First-principles data

TlCuCoCl4 (space group I-4)
functional: r2SCAN+U+rVV10
modulus of the Co atomic spin moment with SO coupling: 2.57 μB
total m<sub>s</sub> (with SOC): 3.00 μB per formula unit

hexagonal Zn<sub>2</sub>V<sub>6</sub>C (space group P-62m)
functional: r2SCAN meta-GGA
average partial charge on vanadium by Bader partitioning: 0.63 e
average partial charge on zinc by Bader partitioning: -0.95 e
average partial charge on carbon by Bader partitioning: -1.89 e

orthorhombic SnGaZnSb<sub>3</sub> (space group Imm2)
functional: GW (G0W0@HSE06)
calculated E<sub>g</sub>^dir: 0.35 eV
QP weight at the VBM: 0.75
quasiparticle weight at the conduction band minimum: 0.76

Na4Zr2Si3O12 (space group R-3c)
functional: r2SCAN meta-GGA
avg. Bader vol. (Na): 9.1 Å³
avg. Bader vol. (Zr): 10.0 Å³
avg. Bader vol. (Si): 2.8 Å³
avg. Bader vol. (O): 17.1 Å³